When a free-standing 2D crystal of As$_{2}$Se$_{2}$S is calculated with GGA-PBE, the conduction band minimum below the vacuum level is 3.76 eV.
In the lab, InS (Pnnm) shows a band gap of 2.07 eV (β, orthorhombic, indirect). We ran HSE on orthorhombic InS in Pnnm, No. 58 and found that its calculated maximum gap around the Fermi energy is 2.301 eV and its calculated gap between the highest occupied and lowest unoccupied levels is 2.301 eV.
We ran LDA on trigonal Ru$_{3}$AlHf$_{2}$ in P-3m1, No. 164 and found that its formation energy per atom is -0.78 eV/atom.
We ran HSE06@PBE on cubic CsPbBr3 in Pm-3m and found that its calculated band-gap energy is 2.14 eV.
When Mo2NiB2 in Immm is calculated with r²SCAN, the density of states within about 0.2 eV of the Fermi energy is 0.339 states/eV per atom.
We ran r2SCANh on the (0 1 0) orthorhombic HfSiO$_{4}$ surface in Cmmm, No. 65 (9.8 Å thin film) and found that its E$_{vac}$ − E$_{VBM}$ is 7.68 eV.
We ran PET-OMAD-S (machine-learned potential) on the (11-20) rhombohedral GaInS$_{3}$ surface in R3c, No. 161 (12.7 Å thin film) and found that its surface energy γ is 0.20 J/m².
We ran PET-OMAD-S (machine-learned potential) on GaAlNAs in P2221 and found that its θ$_{D}$ from the mean sound velocity is 433.4 K.
When monoclinic Al$_{4}$GaBAs$_{6}$ in Cm, No. 8 is calculated with GGA-PBE, the mass density is 4.024 g cm⁻³, the nearest-neighbor distance averaged over all atoms is 2.352 angstrom, the a-axis lattice constant is 14.75 angstrom, the unit cell dimension b is 3.940 angstrom, the lattice parameter c is 9.417 angstrom and the conventional unit cell angle β is 105.8 degrees.
We ran PET-OMat-S (machine-learned potential) on the (110) surface of NbCoSn in F-43m (8.3 Å film) and found that its surface energy γ is 1.89 J/m².
We ran GGA-PBE on a neutral O vacancy in CoAl2O4 in Fd-3m (56-atom cell, from the pure elements) (remark: doubtful: it includes the strain energy of another functional's geometry) and found that its defect formation energy is 5.65 eV.
We ran r²SCAN on a neutral O interstitial in BaSrTi2O6 in Amm2 (30-atom cell, from the pure elements) (remark: doubtful: it includes the strain energy of another functional's geometry) and found that its defect formation energy is 1.52 eV.